Simulation summary

Rh$_6$Zr$_5$Sc in Cmmm by r²SCAN → first-neighbor distance r(Zr–Rh) 2.82 Å, first-neighbor distance r(Sc–Rh) 2.84 Å
CsPbScTe3 in P21/m by r²SCAN+rVV10 → Cs 5p orbital occupancy per atom 6.0, normalized first moment of the occupied Cs 5p projected density of states about the VBM -9.17 eV, Pb 6s orbital occupancy per atom 1.8, normalized first moment of the occupied Pb 6s projected density of states about the VBM -8.31 eV, Pb 6p orbital occupancy per atom 2.1, Sc 3d orbital occupancy per atom 1.6